tetragonal CO$_2$ in P4$_2$/mnm, P = 8 GPa by LAK => onset of strong absorption (10 per μm) 8.354 eV, reflectance at 589 nm 6.267 %, refractive index at 589 nm 1.668, extinction coefficient at 589 nm 0.000, refractive index at 193 nm 1.912, extinction coefficient at 193 nm 0.000 [measured: CO2 (solid, Pa-3) at ambient pressure: refractive index 1.41 (at 589 nm)]
rhombohedral Cd$_2$BiSbO$_6$ in R$\bar{3}$ by GGA-PBEsol => onset of strong absorption (10 per μm) 2.704 eV, reflectance at 589 nm 20.85 %, refractive index at 589 nm 2.675, extinction coefficient at 589 nm 0.116, refractive index at 193 nm 1.920, extinction coefficient at 193 nm 1.147
triclinic Ta$_2$WO$_8$ in P1, constrained to the V$_2$WO$_8$ lattice by GGA-PBEsol => onset of strong absorption (10 per μm) 3.175 eV, reflectance at 589 nm 19.40 %, refractive index at 589 nm 2.573, extinction coefficient at 589 nm 0.063, refractive index at 193 nm 1.950, extinction coefficient at 193 nm 1.591
Cs3SF in Pm-3m by MS2 => onset of strong absorption (10 per μm) 3.218 eV, reflectance at 589 nm 11.70 %, refractive index at 589 nm 2.040, extinction coefficient at 589 nm 0.000, refractive index at 193 nm 1.481, extinction coefficient at 193 nm 0.453